First-principles data

When ordered Cs$_{0.5}$Rb$_{0.5}$ScO$_{2}$ in P$\bar{6}$m2 is calculated with PBEsol, the hole mass (harmonic mean over directions) is 1.254 m_e, the shear modulus (Hill average) is 57.73 GPa, the Young's modulus (Hill average) is 146.1 GPa, the elastic constant C11 is 222.3 GPa and the elastic constant C12 is 68.69 GPa.
When Al$_{2}$Pt$_{3}$La in P6/mmm (sheared by +2.25% between the [0001] and [11$\bar{2}$0] axes) is calculated with PET-OMAD-S (machine-learned potential), the energy relative to the unstrained cell is 1.753 meV/atom and the shear stress is 1.372 GPa.
When HfScCu in I4mm (on the lattice of HfTiCu) is calculated with MS2, the density of states within about 0.2 eV of the Fermi level is 1.271 states/eV per atom and the mean Fermi velocity is 2.239 10⁵ m/s.
We ran HSE06 on antiperovskite InLa$_{3}$O in Pm$\bar{3}$m (under 1 GPa) and found that its lowest optical phonon at the zone centre (negative if imaginary) is 90.20 cm⁻¹.
We ran PBEsol on MnFe3Ni2Ge2 in Fmmm and found that its bulk modulus is 204 GPa.
When Ni$_{2}$MnGd$_{2}$ in Immm is calculated with PBEsol+SOC, the density of states within about 0.2 eV of the Fermi level is 0.987 states/eV per atom, the largest spin moment on one atom is 6.918 μB and the largest orbital moment on one atom, in size is 0.019 μB.
We ran r2SCAN on GaGeSb in P$\bar{3}$m1 and found that its energy of formation is -0.07 eV/atom.
When LiBrF$_{4}$ in I$\bar{4}$ is calculated with PBEsol, the elastic constant C13 is 6.60 GPa, the elastic constant C33 is 7.97 GPa, the elastic constant C44 is 3.11 GPa, the Poisson's ratio (Hill average) is 0.280, the longitudinal speed of sound in a polycrystal is 2.235 km/s and the transverse speed of sound in a polycrystal is 1.235 km/s.